Computed values

We ran r2SCAN+rVV10 on wurtzite AlN doped with O (6.25% of anion sites), charge-compensated by cation vacancies (2.08% of cation sites) (unstressed, Al47N45O3 simulation cell, collective (uniform) polarization switching through a layered hexagonal intermediate structure) (remark: this method missed its lab check; real films switch at far lower fields) and found that its intrinsic switching field from the maximum slope of the energy path, forward is 30.4 MV/cm and its intrinsic switching field from the maximum slope of the energy path, backward is 30.4 MV/cm.
When wurtzite AlN alloyed with Mg and Zr at 25% and 25% of the cation sites, respectively (zero pressure, single Al24Mg12Zr12N48 SQS realization, uniform (no nucleation or domain walls) switching through the layered hexagonal structure) is calculated with r2SCAN meta-GGA (remark: the same calculation in r2SCAN+rVV10 missed its lab check; real films switch at far lower fields), the intrinsic switching field from the maximum slope of the energy path, forward is 8.6 MV/cm and the intrinsic switching field from the maximum slope of the energy path, backward is 9.2 MV/cm.
We ran GGA-PBEsol on polar orthorhombic (Pca21) ZrO2 with Al on 6.25% of the cation sites and F on 3.12% of the anion sites (stress-free, one quasi-random Zr30Al2O62F2 cell, uniform polarization reversal through the tetragonal structure) (remark: the same calculation in r2SCAN+rVV10 missed its lab check; real films switch at far lower fields) and found that its intrinsic switching field from the maximum slope of the energy path, forward is 8.8 MV/cm and its intrinsic switching field from the maximum slope of the energy path, backward is 6.7 MV/cm.
We ran r2SCAN meta-GGA on polar orthorhombic (Pca21) Hf0.5Zr0.5O2 with Ge on 6.25% of the cation sites ((111) film at -2% biaxial strain, one quasi-random Hf15Zr15Ge2O64 cell, uniform polarization reversal with oxygen crossing the cation planes, through Pbcm) (remark: the same calculation in r2SCAN+rVV10 missed its lab check; real films switch at far lower fields) and found that its intrinsic switching field from the maximum slope of the energy path, forward is 18.1 MV/cm and its intrinsic switching field from the maximum slope of the energy path, backward is 17.6 MV/cm.
When polar orthorhombic (Pca21) Hf0.5Zr0.5O2 with Y on 6.25% of the cation sites and compensating vacancies on 1.56% of the O sites ((111) film at -2% biaxial strain, one quasi-random Hf15Zr15Y2O63 cell, uniform polarization reversal with the polar and spacer layers swapping roles) is calculated with r2SCAN+rVV10 (remark: this method missed its lab check; real films switch at far lower fields), the intrinsic switching field from the maximum slope of the energy path, forward is 8.3 MV/cm and the intrinsic switching field from the maximum slope of the energy path, backward is 7.2 MV/cm.
When vacancy-compensated Mg-doped Pca2₁ Hf0.5Zr0.5O2, Mg on 3.12% of cation sites and vacancies on 1.56% of O sites ((111) film, -1% biaxial strain, Zr16Hf15MgO63 SQS cell, homogeneous polarization switching with polar and spacer layers interchanged) is calculated with r2SCAN meta-GGA (remark: the same calculation in r2SCAN+rVV10 missed its lab check; real films switch at far lower fields), the intrinsic switching field from the maximum slope of the energy path, forward is 10.8 MV/cm and the intrinsic switching field from the maximum slope of the energy path, backward is 8.4 MV/cm.
When wurtzite GaN with Zn on 6.25% of the cation sites and compensating vacancies on 2.08% of the N sites (zero pressure, single Ga45Zn3N47 SQS realization, uniform (no nucleation or domain walls) switching through the layered hexagonal structure) is calculated with DFT-LDA (remark: the same calculation in r2SCAN+rVV10 missed its lab check; real films switch at far lower fields), the intrinsic switching field from the maximum slope of the energy path, forward is 41.8 MV/cm and the intrinsic switching field from the maximum slope of the energy path, backward is 42.1 MV/cm.
When vacancy-compensated Mg-doped Pca2₁ HfO2, Mg on 3.12% of cation sites and vacancies on 1.56% of O sites ((001) film, +3% biaxial strain, Hf31MgO63 SQS cell, homogeneous polarization switching with polar and spacer layers interchanged) is calculated with r2SCAN+rVV10 (remark: this method missed its lab check; the path passes a structure below both polar states; real films switch at far lower fields), the intrinsic switching field from the maximum slope of the energy path, forward is 35.9 MV/cm and the intrinsic switching field from the maximum slope of the energy path, backward is 32.0 MV/cm.
We ran r2SCAN+rVV10 on polar o-HfO2 with 6.25% of the cations replaced by Si ((111) film, 0% biaxial strain, Hf30Si2O64 SQS cell, homogeneous polarization switching via Pbcm with O crossing the cation planes) (remark: this method missed its lab check; real films switch at far lower fields) and found that its intrinsic switching field from the maximum slope of the energy path, forward is 19.7 MV/cm and its intrinsic switching field from the maximum slope of the energy path, backward is 20.5 MV/cm.
When vacancy-compensated Sb-doped Pca2₁ HfO2, Sb on 18.8% of cation sites and vacancies on 4.69% of O sites (fully relaxed at zero stress, one Hf26Sb6O61 special quasirandom structure, uniform switching path that exchanges the polar and spacer layers) is calculated with GGA-PBEsol (remark: the same calculation in r2SCAN+rVV10 missed its lab check; another path to the same state is lower; real films switch at far lower fields), the intrinsic switching field from the maximum slope of the energy path, forward is 8.9 MV/cm and the intrinsic switching field from the maximum slope of the energy path, backward is 3.3 MV/cm.
We ran DFT-LDA on wurtzite GaN alloyed with Zn and Nb at 33.3% and 16.7% of the cation sites, respectively (zero pressure, single Ga24Zn16Nb8N48 SQS realization, uniform (no nucleation or domain walls) switching through the layered hexagonal structure) (remark: the same calculation in r2SCAN+rVV10 missed its lab check; real films switch at far lower fields) and found that its intrinsic switching field from the maximum slope of the energy path, forward is 16.6 MV/cm and its intrinsic switching field from the maximum slope of the energy path, backward is 20.1 MV/cm.
When wurtzite-structure GaN with 16.7% of its cation sites occupied by La (film orientation (0001), biaxial strain +3%, one Ga40La8N48 SQS, switching path: uniform, via layered hexagonal) is calculated with r2SCAN meta-GGA (remark: the same calculation in r2SCAN+rVV10 missed its lab check; real films switch at far lower fields), the intrinsic switching field from the maximum slope of the energy path, forward is 31.6 MV/cm and the intrinsic switching field from the maximum slope of the energy path, backward is 31.6 MV/cm.
We ran r2SCAN meta-GGA on vacancy-compensated Zn-doped Pca2₁ Hf0.5Zr0.5O2, Zn on 3.12% of cation sites and vacancies on 1.56% of O sites (fully relaxed at zero stress, one Zr16Hf15ZnO63 special quasirandom structure, uniform switching path that exchanges the polar and spacer layers) (remark: the same calculation in r2SCAN+rVV10 missed its lab check; another path to the same state is lower; real films switch at far lower fields) and found that its intrinsic switching field from the maximum slope of the energy path, forward is 14.3 MV/cm and its intrinsic switching field from the maximum slope of the energy path, backward is 11.6 MV/cm.
When wurtzite GaN alloyed with Ca and Ge at 16.7% and 16.7% of the cation sites, respectively (zero pressure, single Ga32Ca8Ge8N48 SQS realization, uniform (no nucleation or domain walls) switching through the layered hexagonal structure) is calculated with r2SCAN+rVV10 (remark: this method missed its lab check; real films switch at far lower fields), the intrinsic switching field from the maximum slope of the energy path, forward is 38.6 MV/cm and the intrinsic switching field from the maximum slope of the energy path, backward is 39.8 MV/cm.
When wurtzite-structure Al0.75Sc0.25N with 16.7% of its cation sites occupied by Ga (film orientation (0001), biaxial strain +1%, one Al28Sc12Ga8N48 SQS, switching path: uniform, via layered hexagonal) is calculated with r2SCAN+rVV10 (remark: this method missed its lab check; real films switch at far lower fields), the intrinsic switching field from the maximum slope of the energy path, forward is 25.0 MV/cm and the intrinsic switching field from the maximum slope of the energy path, backward is 24.4 MV/cm.
When wurtzite-structure AlN with 16.7% of its cation sites occupied by Gd (zero pressure, single Al40Gd8N48 SQS realization, uniform (no nucleation or domain walls) switching through the layered hexagonal structure) is calculated with GGA-PBEsol (remark: the same calculation in r2SCAN+rVV10 missed its lab check; real films switch at far lower fields), the intrinsic switching field from the maximum slope of the energy path, forward is 28.6 MV/cm and the intrinsic switching field from the maximum slope of the energy path, backward is 27.7 MV/cm.